* ZrAl2BaO6 [No. 148]: PBEsol Debye temperature (elastic) 480.3 K
* CrGeAl2 [No. 139]: PBEsol unit cell dimension a 3.750 Å, lattice parameter c 8.120 Å, D_calc 5.194 g/cc, ⟨d_NN⟩ 2.652 Å, minimum first-shell distance around Al 2.652 Å, maximum distance from Al to its first-shell neighbors 2.763 Å